## AlN(10-10), with one NH2 on each top Al and one H on each top N, after replacing 2.2 NH2 per nm² by F, 0.93 nm² cell
r2SCAN+rVV10 results
remark: from a provisional projection
mean F-Al ICOHP (added F bonded to 1 Al): -7.38 eV
mean F-Al bond order ICOBI (added F bonded to 1 Al): 0.58

## HF-exposed fluorinated α-Al<sub>2</sub>O<sub>3</sub>(0001) (starting surface 15.3 bridging F/nm², HF uptake 2.9 per nm²), 1.37 nm² surface cell
r2SCAN+rVV10 results
remark: a rebuilt layer, which a real surface needn't reach; from a provisional projection
mean F-Al ICOHP (added F bonded to 3 Al, with at least one of those over 0.6 Å above it): -3.86 eV
mean F-Al bond order ICOBI (added F bonded to 3 Al, with at least one of those over 0.6 Å above it): 0.27

## initially bare Al(100), after adsorbing 9.4 F per nm², 1.27 nm² cell
r2SCAN+rVV10 results
remark: a rebuilt layer, which a real surface needn't reach; from a provisional projection
mean F-Al ICOHP (added F bonded to 2 Al, with at least one of those over 0.6 Å above it): -4.98 eV
mean F-Al bond order ICOBI (added F bonded to 2 Al, with at least one of those over 0.6 Å above it): 0.37